DFT results

Crystal  Space group  Functional  Result  experiment
Ta11W5  Pm  DFT (r2SCAN)  density 17.49 g cm⁻³; formation energy ΔE_cp relative to the most competing phases 32 meV per atom; atomization energy per atom 8.00 eV per atom; N(E_F) 0.95 per eV per atom  -
Nd₂Co₂Al intermetallic  Immm  DFT-PBEsol  density 7.56 g cm⁻³; N(E_F) 0.83 per eV per atom  -
Cu₃AsS₄  P4̄3m  DFT (r2SCAN)  density 4.50 g cm⁻³; formation energy ΔE_cp relative to the most competing phases 37 meV per atom; atomization energy per atom 3.57 eV per atom; N(E_F) 0.24 per eV per atom  Cu3AsS4 (enargite, Pmn21): density 4.45 g/cm³ (specific gravity)
Sc₂Au intermetallic  Pnma  DFT (r2SCAN)  density 7.47 g cm⁻³; formation energy ΔE_cp relative to the most competing phases -91 meV per atom; atomization energy per atom 4.54 eV per atom; N(E_F) 0.57 per eV per atom  -
Nb₂InC MAX phase  -  DFT (r2SCAN)  density 8.20 g cm⁻³; formation energy ΔE_cp relative to the most competing phases -49 meV per atom; atomization energy per atom 6.23 eV per atom; N(E_F) 0.42 per eV per atom  density 8.3 g/cm³ (theoretical density from lattice parameters)
strontium titanium tantalum oxide Sr₃TiTa₄O₁₅  Pc  DFT (r2SCAN)  density 6.92 g cm⁻³; formation energy ΔE_cp relative to the most competing phases 34 meV per atom; atomization energy per atom 6.97 eV per atom  -
Mn2Pt5Zn  P4/mmm  DFT (r2SCAN)  density 16.20 g cm⁻³; formation energy ΔE_cp relative to the most competing phases 21 meV per atom; atomization energy per atom 5.13 eV per atom; N(E_F) 0.44 per eV per atom  -
BaLaBi intermetallic  I4/mmm  r²SCAN+rVV10  density 6.79 g cm⁻³; formation energy ΔE_cp relative to the most competing phases 25 meV per atom; atomization energy per atom 3.95 eV per atom; N(E_F) 0.87 per eV per atom  -
SrAl2Si2O8  C2/c  DFT (r2SCAN)  density 3.07 g cm⁻³; formation energy ΔE_cp relative to the most competing phases 9 meV per atom; atomization energy per atom 6.42 eV per atom  density 3.08 g/cm³ (monocelsian)
SmAlO3  Pnma  PBE0  density 7.18 g cm⁻³; formation energy ΔE_cp relative to the most competing phases -23 meV per atom  density 7.161 g/cm³ (perovskite, from unit-cell volume)
4H-ZnS  -  DFT (r2SCAN)  density 4.13 g cm⁻³; formation energy ΔE_cp relative to the most competing phases -599 meV per atom; atomization energy per atom 3.18 eV per atom  ZnS (wurtzite, P63mc): density 4088 kg/m³ (298 K); ZnS (zinc blende, F-43m): cohesive energy 3.16 eV per atom
Au₂AlBS₄  I4̄  r²SCAN+rVV10  density 6.42 g cm⁻³; formation energy ΔE_cp relative to the most competing phases 170 meV per atom; atomization energy per atom 4.17 eV per atom  -